Zn5STe4 (R3m) | MACE-MPA-0 (machine-learned potential) (remark: without LO-TO splitting) | highest Γ-point phonon frequency 273 cm⁻¹
Ca₂Co₂BSi (#71) | PBEsol (remark: without LO-TO splitting) | highest Γ-point phonon frequency 821 cm⁻¹